r2SCAN with independent particles and G0W0's gap gives CdK2Ge2F12 (P-4, tetragonal) (gap: G0W0, wavelength: 193, thickness: 500) a variation of the optical absorption onset with polarisation of 0.20 eV, an α(193 nm) of 0.00 per μm, an ε∞ (IPA) of 1.84 and a V-number of 146.0.
r2SCAN with independent particles and HSE06's gap gives BaBO2(OH) (P21/c) (gap: HSE06, wavelength: 589, thickness: 500) a variation of the optical absorption onset with polarisation of 0.59 eV, an α(589 nm) of 0.00 per μm, an ε∞ (IPA) of 2.90 and a V-number of 63.3.